Compound; Case; Functional; Remark; Result
missing gallium atom with added H near the interface of amorphous HfO2 on amorphous InGa3Zn2O8; 3.0 Å into the amorphous InGa3Zn2O8 from interface 1; HISS; "one site in one model; the passivant doesn't stay bonded at the defect; the defect moves or rebonds away from this site; includes a wider rearrangement of the stack; an unsure charge correction; the same calculation in HSE06 missed its lab check"; transition level above valence band of amorphous InGa3Zn2O8 (+4/+3) 1.29 eV
O-vacancy complex with 2 N in place of 2 neighboring O, near the interface between amorphous Al2O3 and the amorphous InGa3Zn2O8 beneath it; 0.7 Å into the amorphous Al2O3 from interface 1; HISS; "one site in one model; a metastable level in HSE06; the glass itself may hold the carrier; includes a wider rearrangement of the stack; the same calculation in HSE06 missed its lab check"; transition level above valence band of amorphous InGa3Zn2O8 (+2/+1) 2.94 eV